| Crystal | Space group | Functional | Density [g/cm³] | Energy above competing phases [meV/atom] | Cohesive energy [eV/atom] | expt. |
|---|---|---|---|---|---|---|
| Mg(ClO4)2 | P21/c | r²SCAN+rVV10 | 2.70 | 65 | 3.07 | density = 2.6 g/cm³ (anhydrous) |